Computed values

ωB97M-V without VV10//ωB97X-D3(BJ) run on gaseous PF4, name: phosphorus tetrafluoride (remark: not checked against measurements) finished: mean static electronic polarizability = 4.18 Å³